Computed values

Calculations on Al(CH<sub>3</sub>)<sub>2</sub>Cl on Al/Ir-terminated IrAl(110) in the presence of preadsorbed PF<sub>3</sub> (2.9 × 10¹⁴ cm⁻²) (simulation cell of 1.02 nm² in the surface plane) with rev-vdW-DF2 (remark: a bond is so stretched that an adsorbate may be little more than its pieces; it may split as it lands) yield a nearest surface Ir distance from adsorbate Al of 2.45 angstrom, a shortest Al(adsorbate)–Al(surface) bond length of 2.91 angstrom, a nearest surface Ir distance from adsorbate C of 2.21 angstrom, a nearest surface Al distance from adsorbate Cl of 2.59 angstrom, an adsorbate Al–C bond length of 1.96 angstrom and an adsorbate Al–Cl bond length of 2.25 angstrom.